First-principles data

| Formula | Space group | System | Theory | Result |
|---|---|---|---|---|
| LaPt₂Sn₂ (103) surface | P4/nmm, No. 129 | - | r2SCAN | E_surf 1.02 J m-2 |
| NaCdF₃ | R3c, No. 161 | - | r2SCAN | cell volume per atom 14.2 Å3/atom |
| orthorhombic CsCaI3 | Pnma | - | r2SCAN | net spin moment 0.00 μ_B/atom |
| Cs2SeS | Pmc21 | - | HSE06 | calculated E_g^dir 2.62 eV |
| KN3 | Pa-3 | - | r2SCAN+rVV10 | calculated E_g^dir 5.44 eV |
| Zr2RuPtAs2 | P21/m | - | PBEsol | calculated VBM–CBM gap 0.00 eV |
| CsCu(OH)₂ (111) surface | P2₁/c, No. 14 | - | r2SCAN+rVV10 | E_surf 0.28 J m-2 |
| dolomite-type BaTi(BO3)2 | R-3 | face: (0 0 1) | r2SCAN, with faces that PET-OMat relaxed and DFT didn't | nanoparticle formation energy at a size of 5 nm, from slabs relaxed only with a machine-learned interatomic potential -3.001 eV atom⁻¹ |
| La₃Pd₄ | R3̄, No. 148 | - | r2SCAN | calculated density 8.50 g cm⁻³; decomposition energy (negative if stable) 8 meV per atom; E_coh 4.88 eV atom⁻¹; N(E_F) 0.60 per eV per atom |
| YSnF₇ | P2₁/c, No. 14 | - | r2SCAN | net spin moment 0.00 μ_B/atom |
| CuGaSe2 with 20% CuGaS2, doped with 10^20.7 cm⁻³ Zn, grown at 950 °C with anion share 1 and copper share 1 | - | - | r2SCAN | acceptor level E_A 0.0497 eV |
| BiBrCl₆ (112̄) surface | C2, No. 5 | - | vdW-DF3-opt2 | E_surf 0.14 J m-2 |